Computed values

Li2TaNbO6 in R-3 (+1% biaxial strain in the (0001) plane) was studied in PBEsol, where its V/N equals 10.7 A^3/atom.

LiCuS2 in Pnnm (fixed LiAgS2 cell) was studied in PBEsol, where its calculated direct gap E_g,dir equals 0.765 eV.